Simulation summary

| crystal | space group | case | method | remark | result |
|---|---|---|---|---|---|
| AgNi<sub>2</sub>Co<sub>2</sub>Nb | Imm2 | - | r²SCAN | - | D(E) averaged from about 0.4 eV below to about 0.4 eV above E<sub>F</sub> 0.841 states/eV per atom; spin polarisation near the Fermi level -38.14 %; maximum spin magnetic moment on a single atom 1.562 Bohr magnetons |
| Cu<sub>2</sub>Ir<sub>8</sub>Sr<sub>3</sub>BaSb<sub>6</sub> | Fmm2 | - | r²SCAN | - | D(E) averaged from about 0.4 eV below to about 0.4 eV above E<sub>F</sub> 0.500 states/eV per atom; formation energy referenced to the P-4m2 phases of Sr<sub>2</sub>Ir<sub>4</sub>CuSb<sub>3</sub> and Ba<sub>2</sub>Ir<sub>4</sub>CuSb<sub>3</sub> 1.320 meV atom⁻¹ |
| SnGe<sub>2</sub>SiTe<sub>8</sub> | P-4 | - | HSE | - | calculated E<sub>gap</sub> 0.7 eV |
| HfGeO<sub>4</sub> | P2<sub>1</sub>2<sub>1</sub>2 | - | MS0 | - | electron effective mass 0.44 m_e |
| SrB<sub>2</sub>PtO<sub>6</sub> | R-3 | germanium incorporated on the boron sublattice, 25% Ge substitution | GGA-PBEsol | - | total spin moment m<sub>s</sub> of the cell 1 Bohr magnetons; maximum spin magnetic moment on a single atom 0.154 Bohr magnetons |
| Al<sub>2</sub>NiIr<sub>2</sub>Ru<sub>3</sub> | - | (110) surface slab, thickness t ≈ 8 Å (ordered-cell indices), Ga substitution at the outermost Al sites | TASK | - | D(E) averaged from about 0.2 eV below to about 0.2 eV above E<sub>F</sub> 0.932 states/eV per atom |
| ZrHf<sub>2</sub>Al<sub>4</sub>C<sub>6</sub> | R-3m | neutral antisite zirconium on the hafnium sublattice, relative to the pure elements, supercell of 52 atoms | GGA-PBEsol | - | formation energy 0.1 eV |
| Sn<sub>7</sub>In<sub>2</sub> | P-31m | - | DFT-LDA | doubtful: it includes the strain energy of another functional's geometry | ΔE<sub>f</sub> 0.0 eV atom⁻¹ |
| Al<sub>2</sub>CuNi<sub>3</sub>Hf<sub>2</sub>(11-20) surface | P3m1 | 4.1 Å thick layer | HSE12s | - | calculated E<sub>gap</sub> 0.0 eV |
| In<sub>3</sub>Ni<sub>2</sub> | P-3m1 | magnesium incorporated on the nickel sublattice, substitution level 1/12 | AM05 | - | D(E) averaged from about 0.4 eV below to about 0.4 eV above E<sub>F</sub> 0.333 states/eV per atom |
| W<sub>3</sub>S<sub>7</sub>O<sub>2</sub> | Cmmm | - | PET-MAD-S 1.6 (machine-learned potential) | - | bulk elastic modulus 101 GPa |
| ZnCa(11-20) surface | R-3m | 8.7 Å thick layer | r²SCAN | - | surface formation energy 0.8 J/m^2 |
| ZnMg<sub>2</sub>S<sub>2</sub>Se | Cmc2<sub>1</sub> | gallium incorporated on the zinc sublattice, substitution level 1/8 | HSE | - | substitution energy 1.7 eV |
| Zr<sub>2</sub>Hf<sub>3</sub>S<sub>9</sub>Se | P3m1 | neutral sulfur vacancy defect (site 5 of 9), simulation box of 45 atoms | rVV10 | doubtful: the moment doesn't fit the electron count, so bands are partly filled on this k-mesh | total spin moment m<sub>s</sub> of the cell 1.56 Bohr magnetons; maximum spin magnetic moment on a single atom 0.239 Bohr magnetons |
| AlInLa | Pnma | thallium incorporated on the indium sublattice, 25% Tl substitution | HISS | - | D(E) averaged from about 0.4 eV below to about 0.4 eV above E<sub>F</sub> 0.533 states/eV per atom |
| Cu<sub>6</sub>Pd<sub>5</sub>Fe | Immm | - | GGA-PBEsol | without LO-TO splitting | top zone-centre optical mode 251 1/cm |
| Au<sub>2</sub>BrI | P4<sub>2</sub>cm | free-standing 2D crystal, layer count 2 | TASK | doubtful | ionization potential 4.3 eV |
| CdCuAgSiSe<sub>4</sub> | I-4 | bismuth incorporated on the cadmium sublattice, substitution level 1/4 | r²SCAN | doubtful | total spin moment m<sub>s</sub> of the cell 0.185 Bohr magnetons; maximum spin magnetic moment on a single atom 0.068 Bohr magnetons |
| LiRbGeF<sub>6</sub>(11-20) surface | P312 | 10.4 Å thick layer | HISS+SOC | - | electron affinity χ 2.5 eV |
| Ni<sub>3</sub>Pd<sub>4</sub>Fe | C2/m | - | GGA-PBEsol | - | cell length a 8.116 Å; b lattice parameter 3.769 Å; unit cell dimension c 7.532 Å |
| Nb<sub>2</sub>PdS<sub>2</sub>Se<sub>4</sub> | C2/m | - | r2SCAN-L | doubtful: it includes the strain energy of another functional's geometry | ΔE<sub>f</sub> -0.8 eV atom⁻¹ |
| Zn<sub>4</sub>MgS<sub>4</sub>Se | Imm2 | gallium incorporated on the magnesium sublattice, substitution level 1/5 | r²SCAN | - | cell length a 3.886 Å; b lattice parameter 3.889 Å; unit cell dimension c 27.61 Å; ⟨d⟩ from the doped site to its 4 NNs 2.484 Å; relative change in mean atomic volume 0.386 % |
| Al<sub>7</sub>As<sub>4</sub>Sb<sub>3</sub> | Imm2 | neutral aluminum vacancy defect (site 1 of 4), relative to the pure elements, supercell of 28 atoms | PBEsol+D3(BJ) | doubtful: it includes the strain energy of another functional's geometry | formation energy 3.4 eV |
| Ti3Ru | Immm | (010) surface, 8.9 Å film | HSE | - | calculated E<sub>gap</sub> 0.0 eV |